First-principles data

We ran harmonic transition-state theory on rev-vdW-DF2 on the reaction MoCp(CO)2(NO)* + O* → Mo(cyclo[CCHCHCHCH])(CO)2(NO)* + OH* on Mo(321) (remark: this method missed its lab check on barriers) and found that its log10 of the forward rate constant in s⁻¹ (200 °C, per site at unit coverages) is -6.9, its log10 of the forward rate constant in s⁻¹ (300 °C, per site at unit coverages) is -3.4, its log10 of the forward rate constant in s⁻¹ (400 °C, per site at unit coverages) is -1.0 and its log10 of the backward rate constant in s⁻¹ (300 °C, per site at unit coverages) is -2.2.
We ran harmonic transition-state theory on r2SCAN+rVV10//rev-vdW-DF2 on the reaction AlH(CH3)2I* + Cu* → Al(CH3)2I* + CuH* on Al-terminated θ-CuAl2(001) (remark: the same calculation in rev-vdW-DF2 missed its lab check on barriers; the surface itself rearranges; only an estimate, as no saddle converged) and found that its log10 of the forward rate constant in s⁻¹ (200 °C, per site at unit coverages) is 4.7, its log10 of the forward rate constant in s⁻¹ (300 °C, per site at unit coverages) is 5.9 and its log10 of the forward rate constant in s⁻¹ (400 °C, per site at unit coverages) is 6.7.
We ran harmonic transition-state theory on rev-vdW-DF2 on the reaction Ta(N(CH3)2)2* + H* → Ta(N(CH3)2)* + HN(CH3)2* on Si-terminated TaSi2(10-12) (remark: this method missed its lab check on barriers) and found that its log10 of the forward rate constant in s⁻¹ (200 °C, per site at unit coverages) is 0.8, its log10 of the forward rate constant in s⁻¹ (300 °C, per site at unit coverages) is 3.1, its log10 of the forward rate constant in s⁻¹ (400 °C, per site at unit coverages) is 4.8 and its log10 of the backward rate constant in s⁻¹ (300 °C, per site at unit coverages) is 6.7.
When the surface reaction Mo(NH)(PF3)(ads) → Mo(NH)(ads) + PF3(ads) on Mo/N-terminated β-Mo2N(001) is calculated with harmonic transition-state theory on rev-vdW-DF2 (remark: this method missed its lab check on barriers; an earlier saddle may be higher; no saddle was found on the path; further bonds break past the saddle), the log10 of the forward rate constant in s⁻¹ (200 °C) is 6.7, the log10 of the forward rate constant in s⁻¹ (300 °C) is 8.0 and the log10 of the forward rate constant in s⁻¹ (400 °C) is 8.9.